We ran r2SCAN+rVV10 on the band of the Si-H stretch of SiH2 bonded to two Si (2 modes per cell) at the reacting site after the step Si2H6(g) → Si2H5* + H* (at the two atoms of one dimer (bare Si and bare Si)) on bare silicon (001) surface with a 2×1 reconstruction (cell covering 2.4 square nanometres) (remark: the product may have lower forms) and found that its minimum harmonic wavenumber among the band's modes is 2174 cm⁻¹, its maximum harmonic wavenumber among the band's modes is 2205 cm⁻¹, its ω_harm for an E-field along the surface normal is 2190 cm⁻¹ and its harmonic vibrational wavenumber for polarisation in the surface plane is 2181 cm⁻¹.

When the band of the antisymmetric C-H stretch of CH3 bonded to C (2 modes per cell) at the reacting site after the step O-H* + Ru(EtCp)(dmpd) → O-Ru(EtCp)* + Hdmpd (dmpd = 2,4-dimethylpentadienyl) on SiO2(101) (α-cristobalite, 4.9 single silanols/nm²) (cell covering 1.6 square nanometres) is calculated with r2SCAN+rVV10 (remark: such values missed their lab check in r2SCAN+rVV10; the product may have lower forms), the minimum harmonic wavenumber among the band's modes is 3095 cm⁻¹ and the maximum harmonic wavenumber among the band's modes is 3104 cm⁻¹.

We ran r2SCAN+rVV10 on the band of the symmetric N-H stretch of hydrogen-bonded NH2 bonded to Si (the higher in wavenumber of 2 such; 2 modes per cell) at the reacting site after the step N-MoF5* + NH3 → N-MoF4(NH2)* + HF (earlier: MoF6 binds at N-H and loses F as HF; one surface proton had also moved) on β-Si3N4(0001) with 6.0 NH2 and 6.0 NH per nm² (1.5 nm² cell) (remark: such values missed their lab check in r2SCAN+rVV10; the product may have lower forms) and found that its minimum harmonic wavenumber among the band's modes is 3510 cm⁻¹, its maximum harmonic wavenumber among the band's modes is 3538 cm⁻¹, its ω_harm for an E-field along the surface normal is 3531 cm⁻¹ and its harmonic vibrational wavenumber for polarisation in the surface plane is 3524 cm⁻¹.